BiSb₃As₄S₄ in Cm
functional: r2SCAN+D3(BJ)
mean S-site bond distance (CN = 4): 2.804 angstrom

LiAgHgSiS₄ in Pc
functional: DFT (PBEsol)
mean S-site bond distance (CN = 4): 2.407 angstrom